DFT results

Formula & Symmetry & Method & Volume [Å³/atom] \\
\hline
PbGe2SiS5 & Cm & MACE-MPA-0 (machine-learned potential) & 22.9 \\